[HSE06] Pb₄S₃Se (space group #25): calculated smallest direct gap = 1.573 eV
[N12] Ta₂PtSiGe (space group #87): energy of formation = -0.51 eV/atom
[SevenNet-l3i5 (machine-learned potential)] AlGaB₄ (space group #70): energy of formation = 0.16 eV/atom
[r2SCAN-L] CH₃Br (space group #36): mean electron mass = 0.85 m_e
[r2SCAN] InSe (indium(II) selenide) (space group #139), -1% biaxial strain in the (110) plane: strain normal to the (110) plane = 0.532 %
[LDA] MgHgS₂ (space group #15): mean electron mass = 0.64 m_e
[PBEsol] Cd₄MnPd₅ (space group #123), spins alternating (001) planes: lattice constant a = 2.998 Å, lattice constant c = 17.86 Å, density = 10.72 g/cm³, mean distance to the nearest neighbour = 2.751 Å
[SCAN+rVV10] Ge₂Si₁₁C (space group #44), at 12 GPa: density of states within about 0.4 eV of the Fermi level = 0.051 states/eV per atom
[HSE06] MnCu₄S₅ (space group #82): density of states within about 0.2 eV of the Fermi level = 0.250 states/eV per atom, spin polarisation near the Fermi level = 97.46 %, largest spin moment on one atom = 3.275 μB
[HSE06] Sc3FeS6 (space group R-3), spins alternating (0001) planes: largest spin moment on one atom = 2.341 μB
[HSE06] Pb₇Bi₂ (space group #162): calculated band gap = 0.00 eV
[MACE-MPA-0 (machine-learned potential)] Ga₂Al₂B₃Sb₇ (space group #160): elastic constant C44 = 25.55 GPa, Poisson's ratio (Hill average) = 0.313, Vickers hardness (empirical estimate) = 4.138 GPa, longitudinal speed of sound in a polycrystal = 4.397 km/s, transverse speed of sound in a polycrystal = 2.293 km/s, elastic Debye temperature = 262.9 K
[HSE06] AgGaTe2 (space group I-42d), +0.5% uniaxial strain along [110]: calculated smallest direct gap = 1.182 eV, hole mass (harmonic mean over directions) = 0.211 m_e, energy relative to the unstrained cell = 0.110 meV/atom, uniaxial stress, positive in tension = 0.253 GPa; vs experimental value: unstrained AgGaTe2 (chalcopyrite, I-42d): band gap 1.32 eV (298 K, direct)
[PBEsol] W₃Pd₂ (space group #139), +2% biaxial strain in the (110) plane: volume = 15.2 Å³/atom
[HSE06] L11 PtCu (space group R-3m): calculated band gap = 0.00 eV
[HISS+SOC] Ta₄Se₃S₅ (space group #160) (remark: doubtful: it includes the strain energy of another functional's geometry): energy relative to the Cm order with 58% unlike pairs = 3.391 meV/atom
[r2SCAN] Ga₄AlN₂As₃ (space group #160), +1% biaxial strain in the (0001) plane: density of states within about 0.2 eV of the Fermi level = 0.062 states/eV per atom, energy relative to the unstrained cell = 2.098 meV/atom, mean in-plane stress, positive in tension = 1.889 GPa
[LAK] Ba₂CaUO₆ (space group #225): calculated band gap = 2.62 eV
[rev-vdW-DF2] SbGaCl₆ (space group #5): energy of formation = -1.09 eV/atom
[rVV10] C₁₀H₁₂N₂ (space group #9), at 0.5 GPa: lowest optical phonon at the zone centre (negative if imaginary) = 38.92 cm⁻¹
[MS0] CrNi₆Ge (space group #123) (remark: doubtful): energy of formation = -0.14 eV/atom
[LDA] Ni₇Cu₂ (space group #189): calculated band gap = 0.00 eV
[TPSS] Pt₂In (space group #194), -2% biaxial strain in the (0001) plane: density of states within about 0.2 eV of the Fermi level = 0.259 states/eV per atom
[HSE06] Ta₃WTi₂C₆ (space group #164) (remark: without LO-TO splitting): top optical phonon = 724 cm-1